formula; space group; system; functional; remark; result
perovskite SrHfO3 supercell of 8 formula units with 1 Hf replaced by In and 1 H added interstitially; -; lowest-energy configuration found, zero stress, space group P1, pseudocubic axes with a ≤ b ≤ c; LDA; "not checked against measurements; includes local shifts around the defects"; "average polar displacement of Hf along a 0.010 Å; mean polar off-centring of hafnium along the b axis 0.004 Å; polar displacement parallel to c averaged over hafnium sites 0.015 Å; ionic polarization P_ion (nominal charges) 2.3 μC/cm2"
La-for-Si substitution in the near-interface region of SiO2 on polar-oriented 4H-SiC; -; SiO2 on carbon-face (000-1) 4H-SiC, site in the SiC 0.9 Å away from interface 2, with 4 nearest-neighbour C; HISS; "one site in one model; includes a wider rearrangement of the stack"; "ε(+1/0) − E_VBM, 4H-SiC 0.90 eV; ε(0/-1) − E_VBM, 4H-SiC 2.17 eV"
alpha-aluminium oxide; R-3c, rhombohedral; vacancy-zinc pair (V_Al–Zn_Al), charge -2, spin 1, about C1 symmetry, nucleus: Al with 6 O at 1.83 to 1.96 Å, 4.66 Å from the atom with the most spin; r2SCAN on HSE06 geometries; the isotropic part lacks core polarization; "²⁷Al Fermi contact coupling A_iso -9.74 MHz; b(²⁷Al) = (A∥ − A_iso)/2 0.52 MHz"
amorphous Ga-Zn oxide (Ga:Zn = 5:1); -; "Zn atom (bonded to 5 O; to 4 O without the defect; 2.55 Å from the defect) at interstitial H (charge +1; as a hydroxyl; nearest metals Ga at 2.4 Å, Zn at 2.5 Å, Zn at 2.5 Å, Ga at 2.6 Å and Ga at 2.8 Å)"; r2SCAN; "such values missed their lab check; a learned potential made the glass"; "⁶⁷Zn quadrupole coupling constant (C_Q) -25.4 MHz; electric-field-gradient (EFG) asymmetry η 0.20"
Si (silicon); -; silicon-bismuth pair (Si_i–Bi_Si), total magnetic moment 0 μB for q = +1 and 1 μB for q = 0, metastable configuration at q = +1; r2SCAN; "it has rearranged away from the named sites; such barriers missed their lab check, and real ones can be far lower"; "ΔEb for hole capture, q = 0 (classical, from potential energy curves along the configuration coordinate) 0.03 eV; Marcus-theory energy barrier to hole capture, initial charge 0 0.02 eV"
second intermediate in the aqueous oxidation of the Si-Si bond of Si(OH)2-Si on an edge of a ten-atom cage cut from silicon and capped with H, as on a (100) face (a cluster model of silicon) by H2O2 with F⁻; -; "3 further explicit waters, etchant at 1 mol/L, its parts already together, multistep oxidation; at this point: with the bond broken and a new group on the center"; ωB97M-V/SMD//B3LYP-D4; -; "charge of the central Si in Knizia's intrinsic atomic orbital scheme 1.60 e; leaving Si atom charge (IAO) -0.41 e; Si-F Wiberg bond order (new bond) 0.61"
diamond (carbon); -; germanium-boron pair (Ge_C–B_C), lowest formation energy configuration for each q; HSE06; -; "ε(+1/0) − E_VBM at ΔV/V = -1.5% (hydrostatic) 0.492 eV; ε(+1/0) − E_VBM at ΔV/V = +1.5% (hydrostatic) 0.463 eV; Ev-referenced +1/0 charge-state transition energy at -2% biaxial strain in the (001) plane, most favourable orientation 0.413 eV; Ev-referenced +1/0 charge-state transition energy at +2% biaxial strain in the (001) plane, most favourable orientation 0.227 eV; (+1/0) charge transition level above the VBM at -1% strain under uniaxial stress along [110], most favorable defect orientation 0.471 eV; (+1/0) charge transition level above the VBM at +1% strain under uniaxial stress along [110], most favorable defect orientation 0.431 eV"
Ta(110) with 7.3 F/nm² on the terrace; -; etch step *TaF2 + *F → TaF3(g) (the Ta is an adatom, and takes F from the terrace), 1.23 nm² surface cell; r2SCAN+rVV10; a structure isn't fully relaxed; zero-point contribution to ΔE_rxn to the separated products -0.03 eV
antiparallel bilayer of H-WTe2 in AbA BaB stacking; -; site letters run upward through the stack, cations lowercase and anions uppercase; optB86b-vdW; "not checked against measurements; sensitive to the choice of valence shells"; interlayer gap Δz between the interfacial atomic planes 3.408 Å
AlN (aluminum nitride); -; titanium-germanium pair (Ti_Al–Ge_Al), charge -1, spin 1/2, about Cs symmetry, nucleus: Al with 4 N at 1.80 to 1.91 Å, 3.05 Å from the atom with the most spin, mean of 2 alike; DD-PBE0 on HSE06 geometries; the isotropic part lacks core polarization; "²⁷Al Fermi contact coupling A_iso -1.66 MHz; b(²⁷Al) = (A∥ − A_iso)/2 0.57 MHz"
amorphous mixed oxide of indium, gallium and zinc in the atomic proportions 1:4:1; -; "Ga atom (bonded to 4 O; 2.31 Å from the defect) at an O vacancy (charge +2; the missing O was bonded to 3 Ga; nearest metals Ga at 1.7 Å, Ga at 2.3 Å, Ga at 2.3 Å, Ga at 3.4 Å and Ga at 3.6 Å)"; r2SCAN; "not checked against measurements; a learned potential made the glass; without the cell's charged background, about 0.2 eV higher per unit of positive charge; with the core hole its sign may differ"; "ΔEB(Ga 1s, initial state) with respect to the pristine-film Ga average 0.18 eV; initial-state Ga 1s core-level shift (CLS) from the same atom's binding energy in the pristine structure 0.33 eV"
amorphous In-Zn-O with In:Zn = 2:1; -; "O atom (of a hydroxyl; neighbours In at 2.08 Å (which has 5 O), In at 2.10 Å (5 O); H at 0.997 Å; 1.0 Å from the defect) at interstitial H (charge +1; as a hydroxyl; nearest metals Zn at 2.5 Å, In at 2.6 Å, In at 2.7 Å, In at 3.1 Å and Zn at 3.1 Å)"; HSE06 on r2SCAN geometries; "such values missed their lab check; a learned potential made the glass; includes a lasting rearrangement of the glass; the sign means little, as η is near 1"; "¹⁷O C_Q 5.72 MHz; electric-field-gradient (EFG) asymmetry η 0.80"
HfF4(100); -; reaction Hf(acnac)3* + F* → Hf vacancy + HfF(acnac)3(g) (acnac = 4-iminopent-2-en-2-olate) at a top Hf atom (originally bonded to 6 F), 1.52 nm² surface cell; RPBE//r2SCAN+rVV10; "not checked against measurements; a state may be metastable"; desorption energy of the etching product -1.91 eV
bare rutile TiO2(110); -; ordered monolayer of the amine C12H27N (R-NH2 → RNH2*, R = dodecyl), 2.61 molecules per nm², 1 per cell; rev-vdW-DF2; sensitive to the slab's thickness; "no. of gauche bonds in tails 0 per cell; average number of bonds anchoring the adsorbate to the surface 1 per molecule; bond distance between the adsorbate N and the surface Ti 2.29 Å"
N dangling bond (backed by three Si) near the interface of Si3N4 on Si(111); -; 5.2 Å into the amorphous Si3N4 from interface 1, total charge 0, reaction: N-H + H′2 → N-H′ + HH′; HSE06; "one path at one site in one model; not checked against measurements"; ΔE = E_final − E_initial 0.00 eV
bare ruthenium (0001) substrate; -; band of the N-H stretch of NH bonded to C and Ru (one mode per cell) at the reacting site after the step aniline → NHPh* + H* (aniline dissociates at a bond to H), cell area 1.0 nm²; rev-vdW-DF2; "not checked against measurements; the product may have lower forms"; IR band intensity per simulation cell (electric field along the surface normal) 0.4 km/mol
H transfer to the surface, BHOC(CH3)(CHC(CH3)(O))* → BOC(CH3)(CHC(CH3)(O))* + H*, on Rh(100); -; -; harmonic transition-state theory on r2SCAN+rVV10//rev-vdW-DF2; the same calculation in rev-vdW-DF2 missed its lab check on barriers; log10 of the reverse rate constant in s⁻¹ at 300 °C, per site at unit coverages 4.9
2H-phase MoS2 (P63/mmc) with 2.08% I-for-S substitution (dopant concentration 7.7×10²⁰ cm⁻³); -; layered bulk, periodic dopants (q = 0), undoped r2SCAN+rVV10 cell, w/o SOC; LAK on r2SCAN+rVV10 geometries; "not checked against measurements; its carriers are neither clearly free nor bound"; "energy change from undoped to doped crystal for the lowest majority-spin sublevel of the conduction band minimum -0.323 eV; spectral weight carried by the lowest component of the split majority-spin conduction band edge 23 %; shift ΔE of the second-lowest CBM-derived majority-spin level upon doping -0.020 eV; majority-spin spectral weight of the second-lowest level of the split bottom of the conduction band 70 %"
Ge (germanium); -; hydrogen-tin pair (H_i–Sn_Ge), at the measured lattice, charge -1, C3v symmetry, local vibrational mode: the highest of 2, mainly a stretch of Ge-H; RPBE; the cell may be too small; harmonic vibrational frequency (64-site supercell, single k-point) 1374 cm-1
a free-standing (001) film of 6 cation layers cut from polar orthorhombic (Pca21) Hf0.5Zr0.5O2; -; polar axis c, Hf and Zr in alternate planes, 1×2 cell, with 2 × (OH⁻ added on the positive face and H⁺ added on the negative face), doped with 2 La for Hf and 1 O vacancy per 53 Å² cell, dopants in the outermost cation layer at the polarization's negative face; r2SCAN+rVV10; "this method missed its lab check; includes a rearrangement of a face with the dopants in the middle"; segregation energy, E(La at site) − E(La at slab centre) -0.928 eV per La
F on O's site in amorphous Ga-Zn oxide (Ga:Zn = 1:2); -; at an O site originally bonded to Ga at 1.77 Å, Zn at 1.90 Å, Zn at 1.96 Å; r2SCAN; "a learned potential made the glass; not checked against measurements; one site in one model; the ion has left its site, so it's more like an interstitial near a neutral vacancy"; E_CBM - E(1+/1-) -0.65 eV
α-quartz SiO2; P3221; Mg on Si's site next to S on O's site, in its lowest form at each charge; DD-r2SCAN; not checked against measurements; "lowest principal value of the elastic dipole tensor for q = -2, EF = E_VBM (positive = expansive) 3.4 eV; median eigenvalue of Pij for q = -2 and EF = Ev (positive = lattice expansion) 6.0 eV; P1 in the -2 charge state for EF = Ev (elastic dipole principal values ordered P1 ≥ P2 ≥ P3, positive for dilatation of the crystal) 15.6 eV"
a-HfO2 (6.7 OH/nm²); -; S atom (bonded to O and 2 Cl) of intact adsorbed SOCl2, areal coverage of 0.84 per square nanometer; r2SCAN ΔSCF on r2SCAN+rVV10 geometries; "not checked against measurements; one small patch, and a learned potential made the glass; at best metastable, as a reacted form is lower; less sure, as electrons probably drifted into a level that the hole pulls down"; "ΔBE(S 2p3/2) vs. S bonded to O and 2 Cl in SOCl2(g) -2.02 eV; final-state effect on the S 2p3/2 BE shift, referenced to S bonded to O and 2 Cl in the gas-phase SOCl2 molecule -1.97 eV"
tetragonal WSi2 (tungsten disilicide); I4/mmm, tetragonal; suspended (001)-oriented film, 3.12 nm in thickness,, atomic layers: 24, termination: Si on W (both faces), unrelaxed first interlayer spacing: 1.29 Å, temperature: 300 K, current direction: [110]; PBEsol on rescaled r2SCAN geometries; not checked against measurements; "ballistic conductance per unit width at E − EF = -0.2 eV 11.5 G₀/nm; ballistic conductance per unit width at E − EF = -0.1 eV 9.71 G₀/nm; ballistic conductance per unit width at E − EF = +0.1 eV 9.85 G₀/nm; ballistic conductance per unit width at E − EF = +0.2 eV 11.8 G₀/nm"